First-principles data

HSE06 on r2SCAN geometries predicts that an O atom (bonded to 3 In and 1 Zn; 2.41 Å from the defect) at interstitial H (charge -1; as H on metal; nearest metals Zn at 1.6 Å, Zn at 1.8 Å, In at 2.7 Å, In at 2.7 Å and Zn at 3.2 Å) in non-crystalline InGaZnO₄ (remark: such values missed their lab check; a learned potential made the glass; usually not the lowest form at this charge; includes a lasting rearrangement of the glass) has a ¹⁷O QCC (C_Q) of 3.32 MHz.